First-principles data

[DFT (r2SCAN)] Sc2Fe3Al (P63/mmc), (11-22) surface: surface formation energy = 1.86 J/m^2
[DFT (r2SCAN)] MnFeB (C2/m), (001) surface: surface formation energy = 2.33 J/m^2
[DFT (r2SCAN)] Gd3Ni7B2 (P63/mmc), (10-12) surface: surface formation energy = 1.77 J/m^2
[DFT (r2SCAN)] ErCuIn (P-62m), (11-21) surface: surface formation energy = 1.23 J/m^2